r2SCAN on HSE06 geometries run on 2H-AlN, Ga(Al)-Li(Al) associate, charge 0, spin 1, about Cs symmetry, nucleus: Li with 4 N at 1.90 to 2.27 Å, part of the defect, 2.21 Å from the atom with the most spin finished: isotropic hyperfine constant a(⁷Li) = -10.1 MHz, axial component b of the ⁷Li hyperfine tensor (A∥ = A_iso + 2b) = -1.28 MHz, nuclear quadrupole coupling constant of lithium-7 = 0.40 MHz, local spin population from Voronoi analysis = 0.056 electrons